{"compound": "In-Ga-Zn oxide (amorphous, 5:1:3 metal atomic ratio)", "system": "In atom (neighbours O at 2.04, 2.10, 2.17, 2.29 and 2.34 Å; nearest metal Zn at 3.05 Å; 2.49 Å from the defect) at interstitial H (charge +1; as a hydroxyl; nearest metals In at 2.5 Å, In at 2.6 Å, In at 2.7 Å, In at 2.7 Å and In at 3.0 Å)", "method": "r²SCAN ΔSCF", "remark": "not checked against measurements; a learned potential made the glass; without the cell's charged background, about 0.2 eV higher per unit of positive charge", "In 3d chemical shift in binding energy, referenced to the average of all In sites in the defect-free film [eV]": 0.78}
{"compound": "a-InZnO (In:Zn = 1:5)", "system": "In atom (with a share of the trapped electrons; neighbours O at 2.09, 2.19 and 2.22 Å; nearest metal Zn at 2.75 Å; 2.31 Å from the defect) at interstitial H (charge -1; as a hydroxyl; nearest metals In at 2.3 Å, Zn at 2.4 Å, Zn at 2.5 Å, Zn at 2.5 Å and Zn at 2.6 Å)", "method": "LAK ΔSCF on r²SCAN geometries", "remark": "not checked against measurements; a learned potential made the glass; metals trap two of the electrons, and in HSE06 such forms are almost never as stable as charge +1; without the cell's charged background, about 0.2 eV higher per unit of positive charge", "In 3d chemical shift in binding energy, referenced to the average of all In sites in the defect-free film [eV]": -0.26}
{"compound": "In-Ga-Zn oxide (amorphous, 5:1:6 metal atomic ratio)", "system": "In atom (with a share of the trapped electrons; neighbours O at 2.14, 2.17 and 2.18 Å; nearest metal In at 3.07 Å; 1.49 Å from the defect) at an O vacancy (charge 0; the missing O was bonded to 4 In; nearest metals In at 1.5 Å, In at 2.1 Å, In at 2.2 Å, In at 2.6 Å and Zn at 3.7 Å)", "method": "HSE06 ΔSCF on r²SCAN geometries", "remark": "not checked against measurements; a learned potential made the glass", "In 3d chemical shift in binding energy, referenced to the average of all In sites in the defect-free film [eV]": -0.38}
{"compound": "a-InGaO (In:Ga = 2:1)", "system": "In atom (with a share of the trapped electrons; neighbours O at 2.14, 2.19, 2.31 and 2.36 Å; nearest metal In at 2.84 Å; 1.7 Å from the defect) at an O vacancy (charge 0; the missing O was bonded to 2 In and 1 Ga; nearest metals In at 1.7 Å, In at 1.7 Å, Ga at 2.6 Å, Ga at 3.1 Å and Ga at 3.3 Å)", "method": "HSE06 ΔSCF on r²SCAN geometries", "remark": "not checked against measurements; a learned potential made the glass; it may ionize in a larger cell", "In 3d chemical shift in binding energy, referenced to the average of all In sites in the defect-free film [eV]": -0.85}
{"compound": "amorphous InGaZnO4 with a low mass density of 5.53 g cm⁻³", "system": "In atom (neighbours O at 2.06, 2.10, 2.10, 2.14, 2.20 and 2.56 Å; nearest metal Ga at 3.10 Å; 2.64 Å from the defect) at interstitial H (charge +1; as a hydroxyl; nearest metals In at 2.6 Å, In at 2.6 Å, Ga at 2.8 Å, Zn at 3.1 Å and In at 3.1 Å)", "method": "LAK ΔSCF on r²SCAN geometries", "remark": "not checked against measurements; a learned potential made the glass; includes a lasting rearrangement of the glass; without the cell's charged background, about 0.2 eV higher per unit of positive charge", "In 3d chemical shift in binding energy, referenced to the average of all In sites in the defect-free film [eV]": -0.30}
{"compound": "In-Ga-Zn oxide (amorphous, 2:2:1 metal atomic ratio)", "system": "In atom (neighbours O at 2.13, 2.21, 2.23, 2.26 and 2.31 Å; H at 1.82 Å; nearest metal In at 3.06 Å; 1.82 Å from the defect) at interstitial H (charge -1; as H on metal; nearest metals In at 1.8 Å, In at 2.1 Å, Ga at 3.3 Å, Zn at 3.4 Å and In at 3.6 Å)", "method": "HSE06 ΔSCF on r²SCAN geometries", "remark": "not checked against measurements; a learned potential made the glass; usually not the lowest form at this charge; without the cell's charged background, about 0.2 eV higher per unit of positive charge", "In 3d chemical shift in binding energy, referenced to the average of all In sites in the defect-free film [eV]": -0.22}
{"compound": "a-InZnO (In:Zn = 2:1)", "system": "In atom (with a share of the trapped electrons; neighbours O at 2.20, 2.21, 2.27, 2.30 and 2.32 Å; nearest metal Zn at 2.91 Å; 2.67 Å from the defect) at interstitial H (charge -1; as a hydroxyl; nearest metals Zn at 2.3 Å, Zn at 2.5 Å, In at 2.7 Å, In at 2.9 Å and In at 2.9 Å)", "method": "LAK ΔSCF on r²SCAN geometries", "remark": "not checked against measurements; a learned potential made the glass; it may ionize in a larger cell; metals trap two of the electrons, and in HSE06 such forms are almost never as stable as charge +1; includes a lasting rearrangement of the glass; without the cell's charged background, about 0.2 eV higher per unit of positive charge", "In 3d chemical shift in binding energy, referenced to the average of all In sites in the defect-free film [eV]": -0.76}
{"compound": "In-Ga-Zn oxide (amorphous, 3:1:1 metal atomic ratio)", "system": "In atom (with a share of the trapped electrons; neighbours O at 2.08, 2.16 and 2.18 Å; nearest metal Ga at 2.69 Å; 3.93 Å from the defect) at interstitial H (charge -1; as a hydroxyl; nearest metals In at 2.4 Å, In at 2.5 Å, In at 2.9 Å, Ga at 2.9 Å and Ga at 3.3 Å)", "method": "r²SCAN ΔSCF", "remark": "not checked against measurements; a learned potential made the glass; metals trap two of the electrons, and in HSE06 such forms are almost never as stable as charge +1; without the cell's charged background, about 0.2 eV higher per unit of positive charge", "In 3d chemical shift in binding energy, referenced to the average of all In sites in the defect-free film [eV]": -0.50}
{"compound": "a-Al2O3-coated a-In3GaZn2O8", "system": "In atom (bonded to 4 O at 2.08 to 2.12 Å; 4.0 Å from the defect's centre; 0.8 Å into the amorphous Al2O3 from the interface) at an O vacancy with added H (charge +3; 2.2 Å into the amorphous In3GaZn2O8 from the interface) in a stack", "method": "PBEsol ΔSCF on HSE06 geometries", "remark": "atoms' shifts narrowly missed their lab check; one small model of the interface; includes a wider rearrangement of the stack; atoms move off their sites; the passivant doesn't stay bonded at the defect; a final state kept from drawing electrons into an empty level", "In 3d BE shift vs. the same atom without the defect [eV]": 1.09, "In 3d chemical shift due to initial-state effects, relative to the same atom in the defect-free system [eV]": 1.11, "ΔEB^final(In 3d), screening term only, vs. the same atom without the defect [eV]": -0.02}
{"compound": "ZB indium phosphide", "system": "gallium atom occupying a phosphorus lattice site (Ga_{P}), charge -2, atom: In with 1 Ga at 2.50 Å and 3 P at 2.60 Å, 2.5 Å from the defect", "method": "r²SCAN ΔSCF", "remark": "such values missed their lab check, which had only other elements; one k-point can split like atoms by about 0.3 eV", "In 3d core-electron binding energy shift (ΔCEBE) relative to the pristine lattice [eV]": -1.17, "initial-state component of the indium 3d XPS chemical shift, referenced to the defect-free host [eV]": -1.07, "final-state relaxation contribution to the In 3d BE shift from the perfect-lattice value [eV]": -0.10}
{"compound": "amorphous SiO2 on amorphous InGaZnO4 (model 2)", "system": "In atom (bonded to 5 O at 2.00 to 2.47 Å; 0.1 Å into the amorphous InGaZnO4 from the interface) in a stack", "method": "r²SCAN ΔSCF on HSE06 geometries", "remark": "atoms' shifts narrowly missed their lab check; one small model of the interface", "In 3d core-level shift with respect to the mean binding energy in the a-InGaZnO4 interior [eV]": 0.42}
{"compound": "amorphous In-Ga-Zn oxide (In:Ga:Zn = 4:2:3)", "system": "In atom (with a share of the trapped electrons; neighbours O at 2.10, 2.15, 2.17 and 2.29 Å; nearest metal Zn at 3.18 Å; 3.62 Å from the defect) at interstitial H (charge -1; as a hydroxyl; nearest metals Zn at 2.3 Å, Zn at 2.5 Å, Zn at 2.7 Å, In at 2.7 Å and In at 2.8 Å)", "method": "r²SCAN ΔSCF", "remark": "not checked against measurements; a learned potential made the glass; it may ionize in a larger cell; metals trap two of the electrons, and in HSE06 such forms are almost never as stable as charge +1; without the cell's charged background, about 0.2 eV higher per unit of positive charge", "In 3d chemical shift in binding energy, referenced to the average of all In sites in the defect-free film [eV]": -0.96}